Calculated properties

Crystal  Case  Functional  Remark  Quadrupole coupling C_Q of ¹¹⁵In [MHz]  Field-gradient asymmetry η
amorphous InGaZnO4 of low density (5.53 g/cm³)  In atom (with a share of the trapped electrons; neighbours O at 2.08, 2.16, 2.38 and 2.40 Å; nearest metal Ga at 2.76 Å; 1.81 Å from the defect) at an O vacancy (charge 0; the missing O was bonded to 2 In and 2 Ga; nearest metals Ga at 1.7 Å, In at 1.8 Å, In at 2.4 Å, Ga at 2.5 Å and In at 3.3 Å)  LAK on r2SCAN geometries  such values missed their lab check, which had only other elements; a learned potential made the glass  -335  0.43